bismuth germanate (Bi4Ge3O12) [I-43d, no. 220] / r2SCAN, corrected for spin-orbit coupling / formation enthalpy: -1.5 eV atom⁻¹